Simulation summary

crystal & symmetry & system & functional & remark & result \\
\hline
amorphous Ga2O3 & - & O atom (neighbours Ga at 1.86 Å (which has 4 O), Ga at 1.87 Å (3 O), Ga at 1.95 Å (5 O); 2.95 Å from the defect) at an O vacancy (charge +1; the missing O was bonded to 3 Ga; nearest metals Ga at 1.7 Å, Ga at 2.5 Å, Ga at 2.6 Å, Ga at 3.6 Å and Ga at 3.6 Å) & HSE06 on r2SCAN geometries & a learned potential made the glass; this form is never the stable one in HSE06 & net s spin on the atom (in its PAW sphere) 0.009 electrons; net p spin on the atom (in its PAW sphere) 0.040 electrons \\
gas-phase reaction ScCl2(OEt) → ScCl2 + OEt & - & - & a collision-limit estimate on PBE0-D3(BJ) & not checked against measurements & log10 of an upper bound on the high-pressure rate constant in s⁻¹ (200 °C) -33.0; log10 of an upper bound on the high-pressure rate constant in s⁻¹ (300 °C) -24.0; log10 of an upper bound on the high-pressure rate constant in s⁻¹ (400 °C) -17.6 \\
amorphous 2:2:1 indium-gallium-zinc oxide & - & Zn atom (neighbours O at 1.99, 2.02, 2.03 and 2.07 Å; H at 2.06 Å; nearest metal Zn at 2.92 Å; 2.06 Å from the defect) at interstitial H (charge 0; as H on metal; nearest metals Zn at 2.0 Å, Zn at 2.1 Å, Ga at 2.8 Å, Zn at 2.9 Å and Ga at 3.0 Å) & r2SCAN & a learned potential made the glass; the isotropic part lacks core polarization; this form is never the stable one in HSE06 & isotropic ⁶⁷Zn hyperfine coupling -20.4 MHz; principal ⁶⁷Zn hyperfine value (smallest in size) -12.4 MHz; principal ⁶⁷Zn hyperfine value (middle in size) -22.3 MHz; principal ⁶⁷Zn hyperfine value (largest in size) -26.5 MHz \\
cyclo[C(O)CH2CHCHCHCHCHCH] adsorbed on Cu(111) & - & - & rev-vdW-DF2 & this method missed its lab check & adsorption energy (negative if bound) -1.17 eV; formation energy (against H2O(g), CH4(g) and H2(g)) 9.35 eV \\
isolated Ru adatom on one Cu layer pseudomorphic with Rh(111) & - & - & PBEsol & the adatom is metastable, as it's lower once it enters or rearranges the surface; it's partly embedded in the top layer; functionals disagree on its spin; the added element's arrangement is assumed & energy change on exchange with a surface atom -1.149 eV \\
metallic silver & Fm$\bar{3}$m, No. 225 & substitutional Pt atom & r2SCAN & - & relaxation volume (216-site supercell) -3.0 Å³; distance from the defect atom to the nearest Ag atom 2.88 Å; Bader charge of the Pt defect atom -0.53 e \\
H_i in a-In-Ga-O (In:Ga = 2:1) & - & charge +1, as a hydroxyl whose O is bonded to Ga at 1.91 Å, Ga at 2.08 Å, In at 2.52 Å, with the next O 1.81 Å from H & r2SCAN & a learned potential made the glass; this method's wavenumbers just missed their lab check & harmonic O-H stretch wavenumber 3450 cm-1; O-H bond length 0.978 Å; Bader charge of H 0.59 e \\
xenon–tungsten neutral-atom pair in isolation & - & lowest electronic state found, spin-unrestricted & scalar-relativistic r2SCAN & - & expectation value of S² (0.4 Å apart) 0.00; expectation value of S² (0.45 Å apart) 0.51; expectation value of S² (0.5 Å apart) 2.00; expectation value of S² (0.6 Å apart) 1.00; expectation value of S² (0.7 Å apart) 2.01; expectation value of S² (0.8 Å apart) 2.01 \\